Computed values

isolated Cu adatom at an Al-alloyed A-type step edge on Cu(111) (Al in alternate edge sites) by transition-state theory on RPBE with r2SCAN+rVV10's prefactor (remark: the same calculation in r2SCAN+rVV10 missed its lab check on barriers; the added element's arrangement is assumed) -> rate per path of hopping along the step's foot (25 °C) 2.3e+06 s⁻¹, rate per path of hopping along the step's foot (100 °C) 4.1e+07 s⁻¹, rate per path of hopping along the step's foot (250 °C) 1.1e+09 s⁻¹, rate per path of hopping along the step's foot (400 °C) 6.8e+09 s⁻¹